First-principles data

Task: estimate the harmonic transition-state theory on RPBE//rev-vdW-DF2 result for the reaction Co(CH2CHCH2)(CO)3* + H* → Co(CO)3* + CH3CHCH2* on Co/Si-terminated CoSi2(110) (remark: an adsorbed state has a lower form, perhaps behind a barrier; the path may rise further; only an estimate, as no saddle converged).
Answer: log10 of the forward rate coefficient in s⁻¹ per surface site at 200 °C, for unit coverages of the reactants 7.5, log10 of the forward rate coefficient in s⁻¹ per surface site at 300 °C, for unit coverages of the reactants 8.3 and log10 of the forward rate coefficient in s⁻¹ per surface site at 400 °C, for unit coverages of the reactants 8.8

Q: What does harmonic transition-state theory on RPBE//rev-vdW-DF2 give for the reaction acac* → CH3CCHC(CH3)O* + O* on Al/Cu-terminated θ-CuAl2(101) (acac: acetylacetonate)?
A: The 200 °C forward rate constant, log10(k/s⁻¹) is 0.3, the 300 °C forward rate constant, log10(k/s⁻¹) is 2.3 and the 400 °C forward rate constant, log10(k/s⁻¹) is 3.6.